Calculated properties

crystal, space group, method, electron effective mass [m_0]
Ca2UO5, P21/c, r2SCAN, 45.00
YAcWO6, P312, r2SCAN, 2.90